{"compound": "formation of neutral [Pb(C2O4)(H2O)2] and H⁺ from the [Pb(C2HO4)(H2O)2]⁺ cation in water", "system": "ligand, in any protonation state: oxalate", "method": "ωB97M-V/SMD//B3LYP-D4 with no outer waters and a literature proton hydration energy", "remark": "this method missed its lab check; the method's mean absolute error on like measurements is 4.1 log units", "dissociation constant (pKa, 25 °C)": -2.2, "ΔG°_rxn(25 °C) [kJ/mol]": -12.6}
{"compound": "acid dissociation [CeF4(H2O)4] ⇌ [CeF4(OH)(H2O)2]⁻ + H2O + H⁺ in aqueous solution", "method": "r2SCAN-D4/SMD//B3LYP-D4 with no outer waters and a literature proton hydration energy", "remark": "the same calculation in ωB97M-V/SMD missed its lab check; the method's mean absolute error on like measurements is 4.0 log units", "dissociation constant (pKa, 25 °C)": 7.0}
{"compound": "acid–base equilibrium [Zr(C3H3O4)(OH)(H2O)4]²⁺ ⇌ H⁺ + [Zr(C3H2O4)(OH)(H2O)4]⁺ in aqueous medium", "system": "ligand, in any protonation state: malonate", "method": "LC-ωPBE-D3(BJ)/SMD//B3LYP-D4 with no outer waters and a literature proton hydration energy", "remark": "the same calculation in ωB97M-V/SMD missed its lab check; the method's mean absolute error on like measurements is 4.1 log units", "dissociation constant (pKa, 25 °C)": -3.3}
{"compound": "the aqueous equilibrium [Ag(CH2N5)(H2O)] ⇌ [Ag(CH2N5)(OH)]⁻ + H⁺", "system": "ligand, in any protonation state: 5-aminotetrazolate", "method": "ωB97M-V/C-PCM//B3LYP-D4 with no outer waters and a literature proton hydration energy", "remark": "the same calculation in ωB97M-V/SMD missed its lab check", "dissociation constant (pKa, 25 °C)": 9.7}